{"formula": "trigonal ZrHfS₂Se₂", "sg": "P3m1", "case": "-1.2% biaxial strain in the (0001) plane", "xc": "LDA+SOC", "cell volume per atom [Å³/atom]": 21.7}
{"formula": "orthorhombic GeSi₂O₆", "sg": "C222", "xc": "SevenNet-l3i5 (machine-learned potential)", "cell volume per atom [Å³/atom]": 14.9}